With HSE06, we obtain for ZnBeSi2N4 (space group Pc, No. 7) a calculated lowest direct bandgap of 6.13 eV.